Simulation summary

Crystal	Case	Functional	Excitation energy from the lowest to the next electron configuration found at 1.2 Å [eV]	Excitation energy from the lowest to the next electron configuration found at 1.3 Å [eV]
isolated neutral H–Ru atom pair	in the lowest electronic state located	scalar-relativistic r²SCAN	0.34	0.26